Simulation summary

Calculations on Ba2RhNi (11-20) [R3m] (film thickness 8.5 Å) with DFT (PBEsol) yield a net moment of 0.03 μB/atom.

Calculations on Fe2PdNi (1 0 0) [I4/mmm] (film thickness 7.2 Å) with HSEsol (remark: doubtful: the cells may be in different spin or electronic states, so their differences needn't come from the stated change) yield a net moment of 1.88 μB/atom.

With HSE12s, we obtain for a (110) film of GdPdBi (about 12 Å thick, with Y for the outermost Gd) a net moment of 1.41 μB/atom.

With HSE03, we obtain for the (110) surface of CoNiSi [Pnma] (4.4 Å film) a net moment of 0.56 μB/atom.

Calculations on V5CrPd2 [P-4m2] with DFT (r2SCAN) (remark: doubtful) yield a net moment of 0.01 μB/atom.

With SOGGA, we obtain for NiPtPd4Tl2 [Cmmm] a net moment of 0.10 μB/atom.

With DFT (r2SCAN), we obtain for VFe2Zn3 [P4/mmm] a net moment of 0.89 μB/atom.

Calculations on FeNiGe4 [Cmmm] with DFT (PBEsol) yield a net moment of 0.15 μB/atom.

With DFT (PBEsol), we obtain for the (001) surface of MgEr2 [I4/mmm] (13.2 Å film) (remark: doubtful) a net moment of 1.55 μB/atom.

With SCAN+rVV10, we obtain for VCrRuGa (1 1 0) [F-43m] (film thickness 6.3 Å) (remark: doubtful) a net moment of 0.56 μB/atom.

Calculations on an isolated sheet of PtV2Se6 [C2/m] (2-layer stack) with DFT (r2SCAN) yield a net moment of 0.25 μB/atom.

Calculations on Fe2Pt2Ni3 (0 0 1) [I4/mmm] (film thickness 12.4 Å) with DFT (r2SCAN) yield a net moment of 1.27 μB/atom.

With DFT-LDA, we obtain for VMn2Zn (1 1 0) [P4/mmm] (film thickness 8.2 Å) (remark: doubtful) a net moment of 0.86 μB/atom.

Calculations on ilmenite-type NaMnCl3 (10-11) (film thickness 21.6 Å) with DFT (r2SCAN) yield a net moment of 1.00 μB/atom.

Calculations on Co3Cu5 [P2/m] with hybrid DFT (HSE06) yield a net moment of 0.74 μB/atom.

With DFT (PBEsol), we obtain for RbLiRhF6 (11-20) [P312] (film thickness 7.9 Å) a net moment of 0.11 μB/atom.